{"compound": "LaTaO4", "space_group": "C2/c, #15", "method": "DFT-r2SCAN", "shear modulus [GPa]": 59, "elastic modulus [GPa]": 154}
{"compound": "Cs2CuO2", "space_group": "Immm, #71", "method": "r2SCAN+U", "shear modulus [GPa]": 7, "elastic modulus [GPa]": 20}
{"compound": "SiC", "space_group": "Pnnm, #58", "method": "DFT-r2SCAN", "shear modulus [GPa]": 188, "elastic modulus [GPa]": 439, "measured": "SiC (phase not stated): shear modulus = 183 GPa (ceramic, pressureless sintered, density 3163 kg/m3), Young's modulus = 440 GPa (ceramic, highly dense)"}
{"compound": "Na3CaFe2(PO4)3", "space_group": "C2/c, #15", "method": "r2SCAN+U", "shear modulus [GPa]": 45, "elastic modulus [GPa]": 116}
{"compound": "Li7N2H", "space_group": "R-3m, #166", "method": "r2SCAN+rVV10", "shear modulus [GPa]": 33, "elastic modulus [GPa]": 78}
{"compound": "MnHg2In4Sn2", "space_group": "P2/m, #10", "method": "DFT-r2SCAN", "shear modulus [GPa]": 13, "elastic modulus [GPa]": 35}
{"compound": "La2TeI2", "space_group": "R-3m, #166", "method": "r2SCAN+rVV10", "shear modulus [GPa]": 9, "elastic modulus [GPa]": 23}
{"compound": "γ-Y2Si2O7", "space_group": "P21/c", "method": "DFT-r2SCAN", "shear modulus [GPa]": 66, "elastic modulus [GPa]": 172, "measured": "shear modulus = 61 GPa (γ, ceramic), Young's modulus = 155 GPa (γ, ceramic)"}
{"compound": "ScHf3N4", "space_group": "R-3m, #166", "method": "DFT (LDA)", "shear modulus [GPa]": 183, "elastic modulus [GPa]": 450}
{"compound": "LiPdBe2", "space_group": "Fm-3m, #225", "method": "DFT-r2SCAN", "shear modulus [GPa]": 49, "elastic modulus [GPa]": 129}
{"compound": "Li5Cu(PO4)2", "space_group": "Pm", "method": "r2SCAN+U", "shear modulus [GPa]": 43, "elastic modulus [GPa]": 111}
{"compound": "CsHo2Te3", "space_group": "R3m, #160", "method": "DFT-r2SCAN", "shear modulus [GPa]": 21, "elastic modulus [GPa]": 52}
{"compound": "Tl3VO4", "space_group": "Imm2, #44", "method": "DFT-r2SCAN", "shear modulus [GPa]": 11, "elastic modulus [GPa]": 30}
{"compound": "YHf3S6", "space_group": "C2/m, #12", "method": "r2SCAN+rVV10", "shear modulus [GPa]": 49, "elastic modulus [GPa]": 120}
{"compound": "Sm2B4O9", "space_group": "P-1, #2", "method": "DFT-r2SCAN", "shear modulus [GPa]": 89, "elastic modulus [GPa]": 224}
{"compound": "Ru2HfSi", "space_group": "Fm-3m, #225", "method": "DFT-r2SCAN", "shear modulus [GPa]": 122, "elastic modulus [GPa]": 314}
{"compound": "ordered Hg0.25Zn0.75Te", "space_group": "I-42m, #121", "method": "r2SCAN+rVV10", "shear modulus [GPa]": 22, "elastic modulus [GPa]": 57}
{"compound": "SrCoRhO4", "space_group": "Pnma", "method": "DFT-r2SCAN", "shear modulus [GPa]": 100, "elastic modulus [GPa]": 256}
{"compound": "antiperovskite Ni3ZnN", "method": "DFT-r2SCAN", "shear modulus [GPa]": 76, "elastic modulus [GPa]": 204}
{"compound": "Ti5Ta7C8", "space_group": "R3m, #160", "method": "DFT-r2SCAN", "shear modulus [GPa]": 178, "elastic modulus [GPa]": 434}
{"compound": "Ag2BiNi2V3O12", "space_group": "I41/acd, #142", "method": "r2SCAN+U", "shear modulus [GPa]": 43, "elastic modulus [GPa]": 116}
{"compound": "ordered Sn0.8Ge0.2Se", "space_group": "Pnma, #62", "method": "r2SCAN+rVV10", "shear modulus [GPa]": 20, "elastic modulus [GPa]": 49}
{"compound": "Sc4HfN5", "space_group": "Immm, #71", "method": "DFT-r2SCAN", "shear modulus [GPa]": 179, "elastic modulus [GPa]": 424}
{"compound": "TiCuAl2", "space_group": "P4/mmm, #123", "method": "DFT-r2SCAN", "shear modulus [GPa]": 83, "elastic modulus [GPa]": 205}